PET-OMat-S (machine-learned potential) predicts that GeMg4Mn4Si2Sn in I4mm has a volume of 16.7 Å3/atom.
DFT-PBEsol gives Lu2SbTe in R3m a volume of 27.1 Å3/atom.